Calculated properties

HSE06 run on HCuOF (space group #14), Zn-for-Cu substitution (Zn_{Cu}), 1 out of 8 finished: energy of substitution = -1.7 eV
HSE06 run on Rb2TiBr4I2 (110) surface (space group #12), t_film = 12.4 Å finished: mean nearest-neighbour (NN) spacing = 2.801 Å, film thickness (nucleus to nucleus) = 10.06 Å, closest atom–atom distance = 2.480 Å
LAK run on GaMg3 (space group #221) finished: electronic DOS in a window of about ±0.4 eV centered on the Fermi energy = 0.385 states/eV per atom
r²SCAN+rVV10 run on Sb2AsTeS (space group #12) (remark: doubtful: it includes the strain energy of another functional's geometry) finished: E_form = -0.2 eV per atom
HSE06 run on Y3ZnN (100) surface (space group #63), t_film = 5.3 Å finished: electronic DOS in a window of about ±0.4 eV centered on the Fermi energy = 0.695 states/eV per atom
PBEsol run on W2MoAl (space group #40), Nb-for-Mo substitution (Nb_{Mo}), 1 out of 8 finished: energy of substitution = -0.1 eV
PBEsol run on In2Ga2BAs5 (010) surface (space group #8), t_film = 5.9 Å finished: EA = 4.9 eV
r2SCAN run on Ba2PdCu3Sb4 (space group #115), neutral Cu vacancy (V_{Cu}) (4-fold site), supercell size: 30 atoms, reference: pure elements finished: ΔEf = 0.2 eV
r2SCAN run on IrPd3Al4 (space group #146), Pt-for-Ir substitution (Pt_{Ir}), 1 out of 4 finished: electronic DOS in a window of about ±0.4 eV centered on the Fermi energy = 0.345 states/eV per atom
HSE06 run on NbWB (001) surface (space group #63), t_film = 6.3 Å (remark: doubtful: it includes the strain energy of another functional's geometry) finished: γ_surf = 3.9 J/m^2
r²SCAN+SOC run on Y4Ge2N (space group #139), Si-for-Ge substitution (Si_{Ge}), 1 out of 10 finished: electronic DOS in a window of about ±0.4 eV centered on the Fermi energy = 0.577 states/eV per atom
HSE06 run on AuAg4In (100) surface (space group #65), t_film = 8.2 Å finished: work function = 4.3 eV